DFT results

In at an Zr site in a-Cu50Zr50, unweighted average over sites | DFT-r2SCAN (remark: a learned potential made the glass) | net Bader charge of In: -0.31 e | VB(In): 21.6 Å3 | In magnetic moment: 0 μ_B | nearest-neighbor distance of In: 2.71 angstrom
monoclinic HfO2 (P21/c), In on Hf's site next to In on Hf's site, charge 0, atom: In with 7 O at 2.09 to 2.42 Å, part of the defect | DFT-r2SCAN | ground-state partial charge on indium from Bader analysis: 2.00 e
Ru (P63/mmc, hexagonal), cleavage fracture on a (0001) plane decorated with In_Ru substitutional defects, 1 In per 4 primitive in-plane unit cells (planar density 3.95 × 10¹⁴ cm⁻²), electrically neutral cell, fracture plane between layers 2.13 Å apart, In inside the crystal before fracture | DFT-r2SCAN (remark: r2SCAN probably overstates the clean faces' magnetism) | In Bader charge: 0.66 e | d_min(In-Ru): 2.704 angstrom | expansion perpendicular to the sheet: 0.11 angstrom
hydroxylated bixbyite In2O3(111), with 3.4 bridging OH per nm², In atom (in C2H6InO3; bonded to 2 C, and to 2 O of the surface) of the adsorbed product of the step O-InMe2* + O3 → O-InMe(CH2-OOOH)* (earlier: InMe3 binds at O-H and loses Me as CH4), coverage 0.56 per nm² | r2SCAN on r2SCAN+rVV10 geometries (remark: the product may have lower forms) | Bader effective charge of indium in the ground state: 1.44 e | Bader charge on In in the core-hole state, including the charge of the hole: 1.81 e | screening electrons gained by the adsorbate with the core hole (Bader count, which overstates charge transfer): 0.25